DFT results

Mg on Zn's site with added H (charge +1; 2.2 Å into the amorphous InGaZn4O7 from the interface; nearest its centre are O at 1.7 Å, Zn at 2.2 Å and Mg at 2.2 Å) in a stack of a-Al2O3/a-InGaZn4O7 stack was studied in PBEsol on HSE06 geometries (remark: atoms' shifts narrowly missed their lab check; one small model of the interface), where its initial-state Zn 2p binding energy shift due to the defect, for a single atom 4.2 Å from the defect centre equals 0.25 eV, its initial-state In 3d binding energy shift due to the defect, for a single atom 4.7 Å from the defect centre equals 0.33 eV, its initial-state Al 2p binding energy shift due to the defect, for a single atom 4.8 Å from the defect centre equals 0.19 eV and its initial-state O 1s binding energy shift due to the defect, for a single atom 4.9 Å from the defect centre equals 0.23 eV.